## non-crystalline InGaZnO4, Ga atom (bonded to 4 O; 3.18 Å from the defect) at an O vacancy (charge 0; the missing O was bonded to 1 Ga and 2 Zn; nearest metals Ga at 1.5 Å, Zn at 1.5 Å, Zn at 2.2 Å, Ga at 3.2 Å and Ga at 3.6 Å)
HSE06 on r2SCAN geometries results
remark: such values missed their lab check; a learned potential made the glass
⁷¹Ga quadrupole coupling constant (C_Q): -27.6 MHz